## In5B2Sb3As4 [R3m]
r2SCAN results
volume: 27 Å³ per atom

## Ga$_{3}$BN$_{2}$P$_{2}$ [P$\bar{4}$m2]
PBEsol results
lowest optical phonon at the zone centre (negative if imaginary): 114.4 cm⁻¹
mean lattice thermal conductivity at 300 K: 66.50 W/(m K)
lattice thermal conductivity across the c axis at 300 K: 77.29 W/(m K)
lattice thermal conductivity along the c axis at 300 K: 44.93 W/(m K)
mean lattice thermal conductivity at 300 K with a single isotope of each element: 72.02 W/(m K)